First-principles data

1. CaZnI [P-3m1]: r2SCAN+rVV10 photon-energy span of the optically clear window above the lowest-lying plasmon mode 0.00 eV, hyperbolic bandwidth 1.05 eV, CIE 1976 a,b chroma 30, color coordinate L* 73, a* (+ red, − green) -6, color coordinate b* 29
2. Ti4CNF4 [P2/m]: r2SCAN+rVV10 photon-energy span of the optically clear window above the lowest-lying plasmon mode 0.00 eV, hyperbolic bandwidth 1.35 eV, CIE 1976 a,b chroma 4, color coordinate L* 77, a* (+ red, − green) 0.00, color coordinate b* 4
3. Na4SnSb3 [Amm2]: r2SCAN+rVV10 photon-energy span of the optically clear window above the lowest-lying plasmon mode 1.86 eV, hyperbolic bandwidth 1.20 eV, CIE 1976 a,b chroma 5, color coordinate L* 78, a* (+ red, − green) 0.00, color coordinate b* -5
4. Ca6Ni2Si [P-3m1]: r2SCAN photon-energy span of the optically clear window above the lowest-lying plasmon mode 0.00 eV, hyperbolic bandwidth 0.00 eV, CIE 1976 a,b chroma 17, color coordinate L* 84, a* (+ red, − green) 1, color coordinate b* 17
5. AcB6 [Im-3m]: r2SCAN photon-energy span of the optically clear window above the lowest-lying plasmon mode 0.00 eV, hyperbolic bandwidth 0.00 eV, CIE 1976 a,b chroma 12, color coordinate L* 90, a* (+ red, − green) -7, color coordinate b* 9
6. Na3Cu4S4 [P2/m]: r2SCAN+rVV10 photon-energy span of the optically clear window above the lowest-lying plasmon mode 0.00 eV, hyperbolic bandwidth 1.23 eV, CIE 1976 a,b chroma 5, color coordinate L* 49, a* (+ red, − green) -2, color coordinate b* -4
7. LuSe2S [Cmcm]: r2SCAN photon-energy span of the optically clear window above the lowest-lying plasmon mode 0.00 eV, hyperbolic bandwidth 2.71 eV, CIE 1976 a,b chroma 14, color coordinate L* 86, a* (+ red, − green) -5, color coordinate b* 13
8. Na2InPb [Pmmm]: r2SCAN+rVV10 photon-energy span of the optically clear window above the lowest-lying plasmon mode 0.00 eV, hyperbolic bandwidth 0.52 eV, CIE 1976 a,b chroma 8, color coordinate L* 87, a* (+ red, − green) -1, color coordinate b* -8
9. Rb3Au7 [Cmmm]: r2SCAN photon-energy span of the optically clear window above the lowest-lying plasmon mode 0.00 eV, hyperbolic bandwidth 0.13 eV, CIE 1976 a,b chroma 10, color coordinate L* 67, a* (+ red, − green) 0.00, color coordinate b* -10
10. Sc2SCl2 [P-3m1]: r2SCAN+rVV10 photon-energy span of the optically clear window above the lowest-lying plasmon mode 2.42 eV, hyperbolic bandwidth 1.17 eV, CIE 1976 a,b chroma 12, color coordinate L* 75, a* (+ red, − green) 5, color coordinate b* -11
11. SrHg3 [P6_3/mmc]: r2SCAN photon-energy span of the optically clear window above the lowest-lying plasmon mode 0.00 eV, hyperbolic bandwidth 0.00 eV, color coordinate L* 77
12. CaTh2S3 [I4/mmm]: r2SCAN+rVV10 photon-energy span of the optically clear window above the lowest-lying plasmon mode 0.00 eV, hyperbolic bandwidth 0.44 eV, CIE 1976 a,b chroma 46, color coordinate L* 77, a* (+ red, − green) 1, color coordinate b* 46
13. CaPdP [P-6m2]: r2SCAN photon-energy span of the optically clear window above the lowest-lying plasmon mode 0.00 eV, hyperbolic bandwidth 0.62 eV, CIE 1976 a,b chroma 2, color coordinate L* 72, a* (+ red, − green) 0.00, color coordinate b* 2
14. Li2SnSb [Fm-3m]: r2SCAN photon-energy span of the optically clear window above the lowest-lying plasmon mode 0.00 eV, hyperbolic bandwidth 0.00 eV, CIE 1976 a,b chroma 3, color coordinate L* 95, a* (+ red, − green) 0.00, color coordinate b* 3
15. antiperovskite Sr3PbN: r2SCAN photon-energy span of the optically clear window above the lowest-lying plasmon mode 0.00 eV, hyperbolic bandwidth 0.00 eV, CIE 1976 a,b chroma 16, color coordinate L* 51, a* (+ red, − green) -6, color coordinate b* -15
16. NaBi [P4/mmm]: r2SCAN+rVV10 photon-energy span of the optically clear window above the lowest-lying plasmon mode 0.28 eV, hyperbolic bandwidth 2.08 eV, CIE 1976 a,b chroma 1, color coordinate L* 88, a* (+ red, − green) 0.00, color coordinate b* -1